First-principles data

At the transition-state theory on HSE06-D3(BJ)//r2SCAN+rVV10 level, the reaction OH* + AcOH → OAc* + H2O (AcOH = acetic acid) on a-Al2O3 with a surface OH coverage of 7.2 per nm² (lateral cell area 1.11 nm², under 10 Pa of gas) (remark: r2SCAN+rVV10 missed its lab check on sticking probabilities; includes a surface proton's move; one patch of a glass that a learned potential made; other bonds change too; the slab has a lower form; with estimated vibrations) shows a log10(r_net / s⁻¹) per site at 150 °C, competing reactions neglected of 4.5, a log10(r_net / s⁻¹) per site at 250 °C, competing reactions neglected of 4.5, a log10(r_net / s⁻¹) per site at 350 °C, competing reactions neglected of 4.4 and a log10(r_net / s⁻¹) per site at 450 °C, competing reactions neglected of 4.3.
At the HSE06 level, interstitial H near the interface of SiO2 on the polar faces of 4H-SiC (2.0 Å into the amorphous SiO2 from interface 2, the C face, (000-1), of 4H-SiC against SiO2, bonded to 1 O at charge +1, bonded to 1 C at charge -1) (remark: one site in one model; the H stays a proton, with its electrons on the stack's own atoms; this method missed its lab check) shows a C-13 Fermi contact hyperfine constant A_iso of the most spin-polarized atom, charge state 0 of 105.4 MHz.
According to r2SCAN+rVV10, a stack of α-In2Se3 (fourfold side down), α-In2Se3 (fourfold side up) and α-In2Se3 (fourfold side down) (bottom to top) in AbBcA CbAaC BcCaB stacking (sites lettered from the bottom, anions in capitals) (remark: not checked against measurements) has a valence band maximum at 0.30 of the way from Γ to M relative to the upper vacuum level of -6.671 eV, a layer 1 contribution to the VBM (layers counted from the bottom) of 44 %, a layer 2 contribution to the VBM (layers counted from the bottom) of 56 %, a layer 3 contribution to the VBM (layers counted from the bottom) of 0.00 %, a CBM at Γ vs. vacuum (top surface) of -5.814 eV and a proportion of the conduction-band-edge state localised in layer 1 from the bottom of 15 %.
According to a collision-limit estimate on CCSD(T)//PBE0-D3(BJ), the gas-phase reaction [CdI2]2 → 2 CdI2 (remark: not checked against measurements) has a log10 of the upper-bound first-order rate constant (s⁻¹) in the high-pressure limit at 200 °C of 7.4, a log10 of the upper-bound first-order rate constant (s⁻¹) in the high-pressure limit at 300 °C of 9.0 and a log10 of the upper-bound first-order rate constant (s⁻¹) in the high-pressure limit at 400 °C of 10.2.
At the B2GP-PLYP-D3(BJ)//ωB97X-D3(BJ) level, the dissociative (e,2e) reaction of gas-phase GeCl3(NiPr2) leading to neutral GeCl3 and structurally rearranged NiPr2⁺ (remark: not checked against measurements) shows a 0 K thermochemical limit for the reaction of 8.19 eV.
According to harmonic transition-state theory on r2SCAN+rVV10//rev-vdW-DF2, the surface reaction CH3CH2CH2* → CH3CHCH2* + H* on the Si-terminated PtSi(011) surface (axes b < a < c) (remark: the same calculation in rev-vdW-DF2 missed its lab check on barriers) has a log10 of the forward rate constant in s⁻¹ at 200 °C of 0.4, a log10 of the forward rate constant in s⁻¹ at 300 °C of 2.6, a log10 of the forward rate constant in s⁻¹ at 400 °C of 4.1 and a log10 of the reverse rate coefficient in s⁻¹ per surface site at 300 °C, for unit coverages of the reacting species of -0.1.
At the r2SCAN+rVV10//rev-vdW-DF2 level, the reaction CH3CH2CH2* → CH3CHCH2* + H* on Ni-terminated δ-Ni2Si(100) (axes b < a < c) (remark: the same calculation in rev-vdW-DF2 missed its lab check) shows an energy barrier for the surface reaction from the adsorbed initial state of 0.13 eV.
According to HSE06 (relaxed in HSE06) + transition-state theory with r2SCAN prefactors, oxygen vacancy (V_O) in amorphous InGaZnO4 quenched at 270 K/ps (N = 168 atoms, sample 1) (remark: a learned potential made the glass; not checked against measurements; the highest saddle's energy is only estimated; corrected for the glass's own relaxation) has an Ea of defect diffusion in charge state +2, 100–400 °C of 1.60 eV and a log10 of the diffusion prefactor in cm²/s (charge +2, 100 to 400 °C) of -0.3.
According to r2SCAN, an In atom (with a share of the trapped electrons; neighbours O at 2.12, 2.22, 2.24, 2.27 and 2.61 Å; nearest metal In at 2.79 Å; 5.37 Å from the defect) at an O vacancy holding one H (charge -1; as H on metal; the missing O was bonded to 3 In and 1 Ga; nearest metals Ga at 1.6 Å, In at 2.3 Å, In at 2.6 Å, In at 3.0 Å and In at 3.6 Å) in amorphous In-Ga oxide (In:Ga = 3:1) (remark: not checked against measurements; a learned potential made the glass; it may ionize in a larger cell; metals trap two of the electrons, and in HSE06 such forms are almost never as stable as charge +1; without the cell's charged background, about 0.2 eV higher per unit of positive charge; with the core hole its sign may differ) has an In 1s BE shift (initial state only) vs. mean In BE of the defect-free film of 0.26 eV and an initial-state chemical shift of the In 1s XPS binding energy from the same atom's defect-free value of -0.28 eV.
At the r2SCAN ΔSCF level, a Ga atom (with a share of the trapped electrons; neighbours O at 1.86, 1.99, 2.03 and 2.07 Å; nearest metal Ga at 2.61 Å; 1.84 Å from the defect) at an O vacancy (charge 0; the missing O was bonded to 3 Ga; nearest metals Ga at 1.6 Å, Ga at 1.8 Å, Ga at 2.4 Å, Zn at 2.7 Å and Ga at 3.5 Å) in a-InGaZnO (In:Ga:Zn = 1:2:1) (remark: not checked against measurements; a learned potential made the glass) shows a Ga 2p chemical shift in binding energy, referenced to the average of all Ga sites in the defect-free film of -0.30 eV.
At the transition-state theory on ωB97M-V//r2SCAN+rVV10 level, 1,3-diisopropylimidazol-2-ylidene adsorbed on amorphous Si3N4 surface with 4.3 NH2 nm⁻² and 4.3 NH nm⁻² (2.33 nm² surface unit cell) (remark: not checked against measurements; one patch of a glass that a learned potential made; the slab has a lower form) shows an Arrhenius parameter Ea of molecular desorption at 250 °C of 1.05 eV, a log10 of the molecular desorption rate constant in s⁻¹ at 150 °C of 5.1, a log10 of the molecular desorption rate constant in s⁻¹ at 250 °C of 7.5, a log10 of the molecular desorption rate constant in s⁻¹ at 350 °C of 9.1 and a log10 of the molecular desorption rate constant in s⁻¹ at 450 °C of 10.2.
According to r2SCAN, 1/2[1-10](111) slip in NiSi2 (space group Fm-3m) (slip between atomic layers 1.56 Å apart, 3% tension along the plane normal, energies as enthalpies at fixed normal stress) (remark: not checked against measurements; the true top may lie between two points) has an unstable stacking energy, atoms relaxed laterally as well as along the fault normal of 442 mJ/m² and a normalized displacement at the GSFE curve maximum, with sideways relaxation also allowed of 0.21.
At the PBEsol at r2SCAN's lattice level, an As_N-H_i pair in GaN (Cs geometry, charge q = +1) shows a d(H–N) at the defect (72-atom host supercell, 1 k-point) of 1.051 Å.
At the DD-r2SCAN level, a F_O-F_O pair in low quartz (SiO2) (ground-state structure at each charge state q) (remark: the pair may not be bound; not checked against measurements) shows a lowest eigenvalue of the elastic dipole tensor in charge state -2, with the Fermi level at the VBM (positive for lattice expansion) of -10.1 eV, a middle principal elastic dipole moment at charge -2, Fermi level at VBM (sign convention: positive expands the crystal) of -1.3 eV and a largest elastic dipole eigenvalue at charge -2, Fermi energy at the valence-band maximum (positive if the lattice expands) of 8.5 eV.
According to RPBE//PBE0-D3(BJ), the gas-phase reaction cyclo[C(CH2CH3)CH2CH2CH2CH2CH] → cyclo[C(CH2CH3)CHCH2CH2CHCH] + H2 (remark: not checked against measurements) has a ΔrH(298 K) of 88.6 kJ mol⁻¹.
According to ωB97M-V//ωB97X-D3(BJ), the gas-phase dissociation ZnCl(hmds)⁻ → ZnCl + hmds⁻ (hmds: bis(trimethylsilyl)amido) (remark: not checked against measurements) has a fragmentation energy at 0 K of 2.06 eV.